Mn$_{2}$CaF$_{6}$ in P4$_{2}$/mnm, No. 136 / r2SCAN+U / ΔE$_{f}$: -3.4 eV per atom
CsNiPdF5 in Imma / r2SCAN+U / ΔE$_{f}$: -2.2 eV per atom
Pd$_{20}$Y$_{3}$P$_{6}$ in Fm$\bar{3}$m, No. 225 / r2SCAN / ΔE$_{f}$: -0.8 eV per atom
Ta$_{2}$La$_{3}$N$_{5}$S$_{2}$ in I4/mmm, No. 139 / r2SCAN / ΔE$_{f}$: -1.9 eV per atom
Cd$_{4}$CsAs$_{3}$ in P4/mmm, No. 123 / r2SCAN+rVV10 / ΔE$_{f}$: -0.4 eV per atom
herbertsmithite (Cu$_{3}$ZnO$_{6}$H$_{6}$Cl$_{2}$) / r2SCAN / ΔE$_{f}$: -1.0 eV per atom
CoTi2Se4 in C2/m / r2SCAN / ΔE$_{f}$: -1.1 eV per atom
Ag$_{2}$Y$_{2}$Se$_{3}$S in Cm, No. 8 / r2SCAN / ΔE$_{f}$: -1.5 eV per atom